{"formula": "Zr2Pt9Au", "sg": "P4/mmm, #123", "xc": "DFT (r2SCAN)", "electric field gradient (EFG) V_zz at gold nuclei [×10²¹ V/m²]": 4.01, "Au quadrupolar asymmetry parameter η_Q": 0.00, "magnitude of the Au quadrupole coupling constant [MHz]": 53.1, "highest NQR transition frequency for Au [MHz]": 26.5}
{"formula": "PdPt2Ag6", "sg": "C2/m, #12", "xc": "DFT (r2SCAN)", "electric field gradient (EFG) V_zz at platinum nuclei [×10²¹ V/m²]": 2.91, "Pt quadrupolar asymmetry parameter η_Q": 0.87}
{"formula": "La4Zn2In", "sg": "R-3m, #166", "xc": "DFT (r2SCAN)", "electric field gradient (EFG) V_zz at zinc nuclei [×10²¹ V/m²]": -0.98, "Zn quadrupolar asymmetry parameter η_Q": 0.00, "magnitude of the Zn quadrupole coupling constant [MHz]": 2.88, "highest NQR transition frequency for Zn [MHz]": 0.863, "electric field gradient (EFG) V_zz at indium nuclei [×10²¹ V/m²]": -4.03, "In quadrupolar asymmetry parameter η_Q": 0.00}
{"formula": "Mg3PtAl3Sn2", "sg": "P-62m, #189", "xc": "DFT (r2SCAN)", "electric field gradient (EFG) V_zz at platinum nuclei [×10²¹ V/m²]": 1.87, "Pt quadrupolar asymmetry parameter η_Q": 0.00}
{"formula": "RbOsOCl4", "sg": "C2/m", "xc": "r2SCAN+rVV10", "electric field gradient (EFG) V_zz at osmium nuclei [×10²¹ V/m²]": -37.8, "Os quadrupolar asymmetry parameter η_Q": 0.22}
{"formula": "CaIrF6", "sg": "R-3", "xc": "DFT (r2SCAN)", "electric field gradient (EFG) V_zz at iridium nuclei [×10²¹ V/m²]": 46.0, "Ir quadrupolar asymmetry parameter η_Q": 0.00}
{"formula": "SrNi2Pt", "sg": "R-3m, #166", "xc": "DFT (r2SCAN)", "electric field gradient (EFG) V_zz at platinum nuclei [×10²¹ V/m²]": 11.4, "Pt quadrupolar asymmetry parameter η_Q": 0.00}
{"formula": "La2GdAuO6", "sg": "P-1", "xc": "DFT (r2SCAN)", "electric field gradient (EFG) V_zz at gold nuclei [×10²¹ V/m²]": 12.9, "Au quadrupolar asymmetry parameter η_Q": 0.15, "magnitude of the Au quadrupole coupling constant [MHz]": 171, "highest NQR transition frequency for Au [MHz]": 85.9}
{"formula": "Pd8AuGa2", "sg": "Immm, #71", "xc": "DFT (r2SCAN)", "electric field gradient (EFG) V_zz at gold nuclei [×10²¹ V/m²]": 3.64, "Au quadrupolar asymmetry parameter η_Q": 0.57, "magnitude of the Au quadrupole coupling constant [MHz]": 48.1, "highest NQR transition frequency for Au [MHz]": 25.3}
{"formula": "Pt2GaSn", "sg": "P-6m2, #187", "xc": "DFT (r2SCAN)", "electric field gradient (EFG) V_zz at platinum nuclei [×10²¹ V/m²]": -27.1, "Pt quadrupolar asymmetry parameter η_Q": 0.00}
{"formula": "Ba2AuGa4Al3", "sg": "P-4m2, #115", "xc": "DFT (r2SCAN)", "electric field gradient (EFG) V_zz at gold nuclei [×10²¹ V/m²]": -5.52, "Au quadrupolar asymmetry parameter η_Q": 0.00}
{"formula": "TiTaNiPt", "sg": "P4mm", "xc": "DFT (r2SCAN)", "electric field gradient (EFG) V_zz at platinum nuclei [×10²¹ V/m²]": -24.9, "Pt quadrupolar asymmetry parameter η_Q": 0.00}